Task: estimate the RPBE on r2SCAN+rVV10 geometries result for one Pb atom on free-standing pristine monolayer 1T-ZrS2 (remark: the same calculation in r2SCAN+rVV10 missed its lab check; may not be converged).
Answer: E_bind at the most favourable binding site, free-atom reference, positive when bound 1.99 eV and energy of the transition state for crossing the sheet, with the free atom as zero 2.28 eV